When a (001) SrTiO₃/CaTiO₃ perovskite SL (repeating sequence of 3 then 1 cation planes, unstressed cell) is calculated with DFT (LDA) (remark: not checked against measurements), the energy relative to 0.75 perovskite SrTiO3 + 0.25 perovskite CaTiO3 is 36.6 meV per formula unit.